Computed values

Calculations on a (100) slab of IrIn (C2/m) (17.4 Å thick film) with HSE06 (remark: doubtful: the cells may differ in a second way, such as a distortion that only some of them made, so their differences needn't come from the stated change) yield a work function of 4.50 eV.
Calculations on the (0001) surface of MnFe4 (R-3m) (4.0 Å film) with PBEsol yield a work function of 4.12 eV.
With HSE06, we obtain for the (100) surface of NbW2Mo8 (C2/m) (16.8 Å film) a work function of 3.85 eV.
With HSE06, we obtain for a (111) slab of Ti₃Ga (Pm-3m) (6.9 Å thick film) a work function of 4.17 eV.
With PBEsol, we obtain for the (001) surface of LaNiCu2 (P-1) (18.0 Å film) a work function of 4.24 eV.
With MGGAC, we obtain for a (100) slab of CaZrP (P4/nmm) (14.4 Å thick film) a work function of 3.61 eV.
Calculations on a (001) slab of Y₄CoPd (C2/c) (7.6 Å thick film) with r2SCAN yield a work function of 2.91 eV.
With v2-sregTM, we obtain for a (110) slab of AuAg₈ (I4/mmm) (18.2 Å thick film) a work function of 4.33 eV.
With r2SCAN, we obtain for a (110) slab of TiTaMo₃ (Fmm2) (10.4 Å thick film) a work function of 3.84 eV.
With r2SCAN, we obtain for a sheet of Ta5Se2 a work function of 3.87 eV.
Calculations on a (010)-cut slab of SrMg₅In₆ (thickness ≈ 7 Å, indexed as {110} in the underlying tetragonal cell, Sn substituted for the outermost In) with HSE06 yield a work function of 4.08 eV.
With HSE06, we obtain for a (100) slab of Sc₅SiSe₄ (I4/m) (8.6 Å thick film) (remark: doubtful) a work function of 2.98 eV.
With HSE06, we obtain for the (100) surface of Y2ScIn2 (P4/mbm) (11.7 Å film) a work function of 3.38 eV.
Calculations on a (001) slab of Ba₂MoO₄ (I4/mmm) (13.5 Å thick film) with r2SCAN (remark: doubtful: the cell, or its vacuum, may be too small for this result) yield a work function of 1.12 eV.
Calculations on a (110) slab of SrSb₂ (P2₁/m) (12.7 Å thick film) with HSE06 yield a work function of 4.31 eV.
With HSE06, we obtain for a (110) slab of MoIr (P4/mmm) (9.7 Å thick film) a work function of 4.61 eV.
Calculations on the (10-10) surface of CrRh5 (P-62m) (4.0 Å film) with optB88-vdW yield a work function of 4.33 eV.
Calculations on a (110)-cut slab of Nb₅Pd₄As₄ (thickness ≈ 7 Å, Ni substituted for the outermost Pd) with optB88-vdW yield a work function of 4.46 eV.
With r2SCAN, we obtain for a (110) slab of Heusler TiCo₂Al (6.1 Å thick film) a work function of 4.46 eV.
With HSE06, we obtain for a (010) slab of Fe₁₁Si (Cmmm) (17.7 Å thick film) (remark: doubtful) a work function of 4.69 eV.
Calculations on a (10-10)-cut slab of WRu₅ (~8 Å thick ({11-20} of the parent hexagonal lattice)) with r2SCAN yield a work function of 4.39 eV.
With HSE06, we obtain for a (110) slab of MnCu₂Ga (Fm-3m) (4.1 Å thick film) a work function of 4.33 eV.
With optB88-vdW, we obtain for the (101) surface of TaNbC2 (I41/amd) (8.0 Å film) a work function of 3.97 eV.
With PBEsol, we obtain for a (110) slab of VNiGa (I4mm) (11.3 Å thick film) a work function of 4.50 eV.